| formula | case | functional | remark | result |
|---|---|---|---|---|
| thermal ALD of Rh on the Rh(100) surface from alternating pulses of [RhCl(PF3)2]2 and NH3 | doses: 10 Pa for 2 s then 100 Pa for 10 s, with 5 s purges | a mean-field microkinetic model on rev-vdW-DF2 (worse than guessing on published processes) | this model missed its lab check; depends on steps whose barriers are unknown; saturation is unsure, as dense layers rebuild the surface; rests on which adsorbates are assumed to crowd each other | low-temperature edge of the ALD window for temperatures scanned from 50 to 400 °C 200 °C; highest temperature of the ALD window, scanned from 50 to 400 °C 325 °C |
| thermal ALD of Co on Co(0001) from Co2(CO)8, then O2, then NH3 | doses: 10 Pa for 2 s then 100 Pa for 10 s then 100 Pa for 10 s, with 5 s purges | a mean-field microkinetic model on rev-vdW-DF2 (worse than guessing on published processes) | this model missed its lab check; may miss an oxide, with no Hubbard U; the model has no sink for the precursor's carbon, so any that stays limits growth; rests on which adsorbates are assumed to crowd each other; the film may be impure | low-temperature edge of the ALD window for temperatures scanned from 50 to 400 °C 50 °C |